DFT results

Q: What does HSE give for monoclinic MnBeTe₂ [Cm, #8] (remark: not the ground state)?
A: The density is 4.885 g/cm3, the average distance from each atom to its closest neighbor is 2.526 Å, the lattice constant a is 7.318 Å, the b-axis lattice constant is 12.86 Å, the c is 7.253 Å and the β angle of the conventional unit cell is 107.5 °.

Task: estimate the r²SCAN result for Ba3LaMg10Si6 [I4mm].
Answer: density 3.228 g/cm3, average distance from each atom to its closest neighbor 2.824 Å, lattice constant a 6.502 Å, c 23.43 Å, mean separation ⟨d⟩ between lanthanum and its 12 closest neighbors 3.531 Å and mean separation ⟨d⟩ between barium and its 12 closest neighbors 3.525 Å

Q: What does r²SCAN give for hexagonal Ta₃S₄ [P6₃/m, #176]?
A: The density is 8.274 g/cm3, the average distance from each atom to its closest neighbor is 2.478 Å, the lattice constant a is 9.658 Å, the c is 3.334 Å and the mean separation ⟨d⟩ between tantalum and its 8 closest neighbors is 2.609 Å.

Q: What does r²SCAN give for LaY3Lu2N6 [C2]?
A: The density is 7.810 g/cm3, the average distance from each atom to its closest neighbor is 2.393 Å, the lattice constant a is 6.032 Å, the b-axis lattice constant is 10.44 Å, the c is 6.010 Å and the β angle of the conventional unit cell is 109.4 °.

Q: What does HSE give for GaAlSe3 [Cc]?
A: The density is 4.377 g/cm3, the average distance from each atom to its closest neighbor is 2.369 Å, the lattice constant a is 6.726 Å, the b-axis lattice constant is 11.87 Å, the c is 6.677 Å and the β angle of the conventional unit cell is 108.2 °.

Task: estimate the r2SCAN+D3(BJ) result for rock-salt CdO.
Answer: density 8.182 g/cm3, average distance from each atom to its closest neighbor 2.353 Å and mean separation ⟨d⟩ between cadmium and its 2 closest neighbors 2.353 Å
Experimentally, it has a density of 8.2386 g/cm³ (rock salt, 300 K, X-ray density).

Task: estimate the r²SCAN result for Pt4NiPd3Au4Ga4 [I4mm].
Answer: density 15.30 g/cm3, average distance from each atom to its closest neighbor 2.625 Å, lattice constant a 5.811 Å, c 14.30 Å, mean separation ⟨d⟩ between palladium and its 13 closest neighbors 2.801 Å and mean separation ⟨d⟩ between nickel and its 13 closest neighbors 2.780 Å

Q: What does r2SCAN+D3(BJ) give for monoclinic In₃BiSSeTe₄ [Cm, #8]?
A: The density is 6.630 g/cm3, the average distance from each atom to its closest neighbor is 2.825 Å, the lattice constant a is 19.90 Å, the b-axis lattice constant is 4.147 Å, the c is 7.179 Å and the β angle of the conventional unit cell is 96.63 °.

Q: What does r²SCAN give for orthorhombic Zr₅TiO₈ [Cmmm, #65]?
A: The density is 6.227 g/cm3, the average distance from each atom to its closest neighbor is 2.172 Å, the lattice constant a is 6.247 Å, the b-axis lattice constant is 8.682 Å, the c is 6.215 Å and the mean separation ⟨d⟩ between titanium and its 6 closest neighbors is 2.151 Å.

Q: What does r²SCAN give for orthorhombic ScHfZr₅Ti [Amm2, #38]?
A: The density is 6.673 g/cm3, the average distance from each atom to its closest neighbor is 3.116 Å, the lattice constant a is 5.050 Å, the b-axis lattice constant is 6.447 Å, the c is 11.12 Å and the mean separation ⟨d⟩ between zirconium and its 12 closest neighbors is 3.178 Å.

Task: estimate the GGA-PBEsol result for monoclinic Nb₂CrFeRu₂ [C2/m, #12].
Answer: density 9.762 g/cm3, average distance from each atom to its closest neighbor 2.538 Å, lattice constant a 8.259 Å, b-axis lattice constant 5.113 Å, c 4.804 Å and β angle of the conventional unit cell 123.8 °

Task: estimate the r²SCAN result for triclinic Be₄Si₃GeP₂Sb₂As₄ [P1, #1].
Answer: density 4.168 g/cm3, average distance from each atom to its closest neighbor 2.263 Å, lattice constant a 6.603 Å, b-axis lattice constant 6.634 Å, c 7.673 Å and mean separation ⟨d⟩ between germanium and its 4 closest neighbors 2.473 Å

Q: What does GGA-PBEsol give for Eu2Ir3Pt [R-3m]?
A: The density is 16.45 g/cm3, the average distance from each atom to its closest neighbor is 2.826 Å, the lattice constant a is 5.342 Å, the c is 13.18 Å, the mean separation ⟨d⟩ between platinum and its 6 closest neighbors is 2.684 Å and the mean separation ⟨d⟩ between iridium and its 6 closest neighbors is 2.675 Å.

Task: estimate the r²SCAN result for tetragonal HfVN₂ [P4/mmm, #123].
Answer: density 10.35 g/cm3, average distance from each atom to its closest neighbor 2.177 Å, mean separation ⟨d⟩ between hafnium and its 6 closest neighbors 2.177 Å and mean separation ⟨d⟩ between vanadium and its 6 closest neighbors 2.177 Å

Q: What does r²SCAN give for orthorhombic Sn₅GeSi₆C₄ [Fmm2, #42]?
A: The density is 4.895 g/cm3, the average distance from each atom to its closest neighbor is 2.210 Å, the lattice constant a is 7.360 Å, the b-axis lattice constant is 7.548 Å, the c is 21.56 Å and the mean separation ⟨d⟩ between germanium and its 4 closest neighbors is 2.063 Å.

Task: estimate the r²SCAN result for tetragonal Sc₆CuAuAl₄ [I4/mmm, #139].
Answer: density 4.659 g/cm3, average distance from each atom to its closest neighbor 2.892 Å, lattice constant a 4.773 Å, c 19.97 Å, mean separation ⟨d⟩ between copper and its 8 closest neighbors 2.870 Å and mean separation ⟨d⟩ between gold and its 8 closest neighbors 2.870 Å

Task: estimate the r²SCAN result for Mg4Hf4SbAs3 [Amm2].
Answer: density 7.697 g/cm3, average distance from each atom to its closest neighbor 2.772 Å, lattice constant a 5.916 Å, b-axis lattice constant 5.933 Å, c 14.23 Å and mean separation ⟨d⟩ between antimony and its 9 closest neighbors 2.956 Å

Task: estimate the HSE result for orthorhombic RbLi₂Br₂Cl [Imm2, #44].
Answer: density 3.092 g/cm3, average distance from each atom to its closest neighbor 2.667 Å, mean separation ⟨d⟩ between chlorine and its 2 closest neighbors 2.474 Å and mean separation ⟨d⟩ between bromine and its 2 closest neighbors 2.556 Å

Task: estimate the HSE result for tetragonal SnCdHg₂Se₄ [I4̄2m, #121].
Answer: density 6.246 g/cm3, average distance from each atom to its closest neighbor 2.706 Å, lattice constant a 6.337 Å, c 12.55 Å, mean separation ⟨d⟩ between mercury and its 4 closest neighbors 2.698 Å and mean separation ⟨d⟩ between cadmium and its 4 closest neighbors 2.673 Å

Q: What does r²SCAN give for tetragonal Mo₂NiPd₁₁Zn₂ [I4/mmm, #139]?
A: The density is 11.12 g/cm3, the average distance from each atom to its closest neighbor is 2.693 Å, the lattice constant a is 5.463 Å, the c is 15.53 Å, the mean separation ⟨d⟩ between palladium and its 12 closest neighbors is 2.740 Å and the mean separation ⟨d⟩ between nickel and its 12 closest neighbors is 2.694 Å.

Task: estimate the r²SCAN result for tetragonal Ti₁₀TaNbSb₄ [I4̄2m, #121].
Answer: density 7.242 g/cm3, average distance from each atom to its closest neighbor 2.672 Å, lattice constant a 7.373 Å, c 10.46 Å, mean separation ⟨d⟩ between tantalum and its 14 closest neighbors 3.024 Å and mean separation ⟨d⟩ between niobium and its 14 closest neighbors 3.025 Å

Task: estimate the r²SCAN result for monoclinic CaCdNb₄O₁₂ [C2/m, #12].
Answer: density 5.075 g/cm3, average distance from each atom to its closest neighbor 2.021 Å, lattice constant a 11.05 Å, b-axis lattice constant 9.147 Å, c 5.275 Å and β angle of the conventional unit cell 118.4 °

Task: estimate the GGA-PBEsol result for orthorhombic Ba₂Co₂SiGe [Imma, #74].
Answer: density 5.393 g/cm3, average distance from each atom to its closest neighbor 2.588 Å, lattice constant a 5.577 Å, b-axis lattice constant 5.581 Å, c 19.52 Å and mean separation ⟨d⟩ between silicon and its 4 closest neighbors 2.243 Å

Q: What does HSE give for orthorhombic BaSrCa₂Sn₂ [Pmn2₁, #31]?
A: The density is 4.075 g/cm3, the average distance from each atom to its closest neighbor is 3.343 Å, the lattice constant a is 5.243 Å, the b-axis lattice constant is 8.682 Å, the c is 9.712 Å and the mean separation ⟨d⟩ between barium and its 16 closest neighbors is 4.059 Å.

Task: estimate the GGA-PBEsol result for Zn3CdSSe2Te [Pm].
Answer: density 5.366 g/cm3, average distance from each atom to its closest neighbor 2.437 Å, lattice constant a 7.070 Å, b-axis lattice constant 4.083 Å, c 7.122 Å and β angle of the conventional unit cell 109.5 °

Task: estimate the r²SCAN result for monoclinic Pd₄Pt₄Zn₃ [Cm, #8].
Answer: density 14.38 g/cm3, average distance from each atom to its closest neighbor 2.702 Å, lattice constant a 8.717 Å, b-axis lattice constant 3.845 Å, c 10.05 Å and β angle of the conventional unit cell 106.0 °

Q: What does GGA-PBEsol give for triclinic K₂Mg₂CuAgSe₄ [P1̄, #2]?
A: The density is 3.929 g/cm3, the average distance from each atom to its closest neighbor is 2.607 Å, the lattice constant a is 5.795 Å, the b-axis lattice constant is 6.360 Å, the c is 7.506 Å and the mean separation ⟨d⟩ between copper and its 2 closest neighbors is 2.244 Å.

Task: estimate the HSE result for cubic K₂NaGaH₆ [Fm3̄m, #225].
Answer: density 2.206 g/cm3, average distance from each atom to its closest neighbor 2.051 Å, lattice constant a 8.107 Å, mean separation ⟨d⟩ between potassium and its 6 closest neighbors 2.877 Å and mean separation ⟨d⟩ between sodium and its 6 closest neighbors 2.270 Å

Q: What does r²SCAN give for orthorhombic Ru₂In₃Pb [Fmmm, #69]?
A: The density is 9.660 g/cm3, the average distance from each atom to its closest neighbor is 2.762 Å, the lattice constant a is 6.176 Å, the b-axis lattice constant is 9.155 Å, the c is 9.166 Å and the mean separation ⟨d⟩ between indium and its 10 closest neighbors is 3.018 Å.

Q: What does HSE give for orthorhombic CaSO [Imm2, #44]?
A: The density is 2.659 g/cm3, the average distance from each atom to its closest neighbor is 1.877 Å, the average O nearest-neighbor distance is 1.668 Å and the average S nearest-neighbor distance is 1.668 Å.

Task: estimate the r²SCAN result for tetragonal Y₂Pd₅Ge₂ [P4/mmm, #123].
Answer: density 8.918 g/cm3, average distance from each atom to its closest neighbor 2.637 Å, lattice constant a 4.181 Å, c 9.109 Å and mean separation ⟨d⟩ between germanium and its 5 closest neighbors 2.457 Å

Task: estimate the r²SCAN result for triclinic Hf₃Zr₃RuS [P1, #1].
Answer: density 9.508 g/cm3, average distance from each atom to its closest neighbor 2.492 Å, lattice constant a 5.207 Å, b-axis lattice constant 5.884 Å, c 5.887 Å and average Zr nearest-neighbor distance 2.447 Å